Simulation summary

r2SCAN+U+rVV10 gives dipotassium manganate (C2/m) a net magnetic moment of 0.00 μB/atom.
r2SCAN predicts that double perovskite La₂ZnRhO₆ (remark: the magnetic order is undecided) has a net magnetic moment of 0.10 μB/atom.